When a chlorine–hydrogen defect pair (Cl(O)–H(i)) in monoclinic zirconia (P21/c) (charge -1, spin 1/2, on the O site with 3 Zr at a mean 2.09 Å, about C1 symmetry, nucleus: Zr with 7 O at 2.05 to 2.34 Å and 1 Cl at 3.28 Å, 4.02 Å from the atom with the most spin) is calculated with DFT-HSE06 (remark: hardly checked against measurements for such a metal; the orbital term is left out, and may be large; the isotropic part lacks core polarization), the axial ⁹¹Zr hyperfine coupling b (A∥ = a + 2b) is 0.90 MHz.